First-principles data

## InNbO4 (space group P21/c)
GGA-PBE results
unit-cell parameter a: 5.298 Å
unit-cell parameter b: 5.064 Å
c: 5.252 Å
crystal density: 6.447 g/cm3
mean NN distance: 2.011 Å
conventional-cell β: 96.63 degrees

## Li3Pb (space group Fm-3m)
GGA-PBE results
unit-cell parameter a: 6.692 Å
crystal density: 5.054 g/cm3
mean NN distance: 2.898 Å
experimental value: a = 6.687 Å (β-Li3Bi type, X-ray diffraction), density 5.06 g/cm³ (β-Li3Bi type, X-ray density, X-ray diffraction)